DFT results

Compound	Case	Functional	Remark	Si 2p binding energy minus its average over interior sites of the 4H-SiC without the defect [eV]
SiO2 on the (0001) and (000-1) surfaces of 4H-SiC	Si atom (bonded to 3 C at 1.87 to 2.01 Å; 1.8 Å from the defect's centre; 3.5 Å into the 4H-SiC from the interface at the Si face (0001) of 4H-SiC) at a C vacancy (charge 0; 3.8 Å into the 4H-SiC from the interface at the Si face (0001) of 4H-SiC) in a stack	HSE06 ΔSCF	atoms' shifts narrowly missed their lab check; one small model of the interface; the frozen core made Si's shifts 12% too large in test molecules	-0.09